Computed values

HMgNa<sub>3</sub>O<sub>8</sub>P<sub>2</sub> [P-1], neutral vacant P site (VP), 45-atom cell by DD-r2SCANH -> calculated gap between the highest occupied and lowest unoccupied levels 7.167 eV, net μ<sub>spin</sub> per cell 1 μ_B, maximum local spin moment 0.866 μ_B